| compound | space group | case | method | result |
|---|---|---|---|---|
| Au2Ba2Ge3Mg2Si | C2, No. 5 | - | r2SCAN | volume per atom 23 A^3/atom |
| Cd2ZnSe3 | P3m1 | (11-20) surface, 8.4 Å film | r2SCAN | CBM depth below vacuum 4.1 eV |
| LaO5TiY | P1, No. 1 | - | RS-DDH | calculated widest gap in the density of states around E_F 5.111 eV; calculated electronic gap between occupied and empty levels 5.111 eV |
| FeNb5 | C2/m, No. 12 | - | r2SCAN | mean separation ⟨d⟩ between niobium and its 8 closest neighbors 2.814 angstrom |
| CN4Sc5(100) slab | I4/m, No. 87 | 10.7 Å film | optB88-vdW | density of states within about 0.2 eV of the Fermi energy 0.320 states/eV per atom |
| Cu22Mg9Zn2Zr3 | Cm, No. 8 | close pair | r2SCAN | d_min(Zn–Zn) 2.542 angstrom |
| gamma-cesium lead iodide | - | - | HSE12 | calculated band-gap energy 3.5 eV |
| CdMg2S2Se | Cm, No. 8 | - | PBEsol | reciprocal of the direction-averaged inverse hole effective mass 0.414 mₑ; modulus of rigidity (Hill average) 16.36 GPa; aggregate Young's modulus Y (VRH) 44.64 GPa; Poisson's ratio (Hill) 0.365; speed of sound (longitudinal, polycrystalline) 4.717 km/s; polycrystalline transverse sound velocity 2.177 km/s |
| FeOBr (iron oxybromide) | P2/c, No. 13 | point defect V_Fe^0, 24-atom cell | SOGGA | total magnetization of the cell 2.001 μB; max. atomic spin moment m_s 3.649 μB |
| Cl6HgPt | C2/m, No. 12 | atomically thin sheet, 3 layers | rVV10 | cleavage energy E_cl 0.3 J m-2 |
| ordered Ge0.5Si2.5C | P3m1, No. 156 | point defect P_C (next to 4 Si), 1 in 8 | PBEsol | density of states within about 0.4 eV of the Fermi energy 0.223 states/eV per atom |
| IrSi15Y8 | P-6m2, No. 187 | - | OFR2 | density of states within about 0.4 eV of the Fermi energy 0.406 states/eV per atom |